{"formula": "TiN (titanium nitride)", "case": "+0.75% strain applied along the [110] axis", "xc": "DFT (LDA)", "D(E) averaged from about 0.2 eV below to about 0.2 eV above EF [states/eV per atom]": 0.389, "average electron speed at the Fermi level [10⁵ m/s]": 7.491, "strain energy Es [meV/atom]": 0.800, "σ (uniaxial, tension positive) [GPa]": 3.645}
{"formula": "AlGa2Sb3", "sg": "C2/m", "xc": "DFT (LDA)", "D(E) averaged from about 0.2 eV below to about 0.2 eV above EF [states/eV per atom]": 0.363}
{"formula": "Re3Mo", "sg": "P-6m2", "xc": "DFT-PBE", "D(E) averaged from about 0.2 eV below to about 0.2 eV above EF [states/eV per atom]": 1.039, "average electron speed at the Fermi level [10⁵ m/s]": 3.985, "energy relative to the Pmm2 phase [meV/atom]": -5.15}
{"formula": "SnGeSe4", "sg": "P-3m1", "case": "-2.4% uniaxial strain along [0001]", "xc": "DFT (LDA)", "D(E) averaged from about 0.2 eV below to about 0.2 eV above EF [states/eV per atom]": 0.201, "strain energy Es [meV/atom]": 0.948, "σ (uniaxial, tension positive) [GPa]": -0.558}
{"formula": "TiAl", "sg": "P-6m2", "xc": "DFT-PBEsol", "D(E) averaged from about 0.2 eV below to about 0.2 eV above EF [states/eV per atom]": 1.252, "average electron speed at the Fermi level [10⁵ m/s]": 2.954}
{"formula": "Nb4MoCN4", "sg": "R3m", "xc": "DFT-PBEsol", "D(E) averaged from about 0.2 eV below to about 0.2 eV above EF [states/eV per atom]": 0.446}
{"formula": "SnAuInLi", "sg": "F-43m", "xc": "BLYP", "D(E) averaged from about 0.2 eV below to about 0.2 eV above EF [states/eV per atom]": 0.471}
{"formula": "B2 nickel monoaluminide", "xc": "DFT-PBE", "D(E) averaged from about 0.2 eV below to about 0.2 eV above EF [states/eV per atom]": 0.425, "average electron speed at the Fermi level [10⁵ m/s]": 7.260}
{"formula": "LiRh2Si2", "sg": "P4/mbm", "xc": "DFT (r2SCAN)", "D(E) averaged from about 0.2 eV below to about 0.2 eV above EF [states/eV per atom]": 0.213}
{"formula": "NbBiBa2O6", "sg": "P4/mmm", "xc": "DFT-PBEsol", "D(E) averaged from about 0.2 eV below to about 0.2 eV above EF [states/eV per atom]": 0.126}
{"formula": "AgW3", "sg": "P2/m", "case": "+2% (010) biaxial strain", "xc": "DFT-PBE", "D(E) averaged from about 0.2 eV below to about 0.2 eV above EF [states/eV per atom]": 0.710, "strain energy Es [meV/atom]": 14.84, "mean in-plane stress σ∥ (positive = tensile) [GPa]": 7.056}
{"formula": "PtNi", "sg": "Pm-3m", "xc": "DFT-PBE", "D(E) averaged from about 0.2 eV below to about 0.2 eV above EF [states/eV per atom]": 1.681, "average electron speed at the Fermi level [10⁵ m/s]": 3.215}
{"formula": "SnNbPb2O6", "sg": "P4mm", "xc": "WC", "D(E) averaged from about 0.2 eV below to about 0.2 eV above EF [states/eV per atom]": 0.137}
{"formula": "ZrCu2N2", "sg": "P-3m1", "xc": "DFT-PBE", "remark": "doubtful", "D(E) averaged from about 0.2 eV below to about 0.2 eV above EF [states/eV per atom]": 0.025}
{"formula": "TiTa2CN2", "sg": "P-6m2", "case": "on the lattice of TiW2CN2", "xc": "DFT-PBEsol", "D(E) averaged from about 0.2 eV below to about 0.2 eV above EF [states/eV per atom]": 0.598, "spin polarization P close to the Fermi level [%]": -2.95, "direction-averaged ωp [eV]": 4.587, "Drude plasma frequency for light polarized in the basal plane [eV]": 4.968, "Drude ħω_p (c-axis component) [eV]": 3.711, "mean ρ0 × λ over crystal directions [10⁻¹⁶ Ω m²]": 9.013}
{"formula": "TiSiC2", "sg": "Pmm2", "xc": "DFT-PBEsol", "D(E) averaged from about 0.2 eV below to about 0.2 eV above EF [states/eV per atom]": 0.392, "average electron speed at the Fermi level [10⁵ m/s]": 4.738}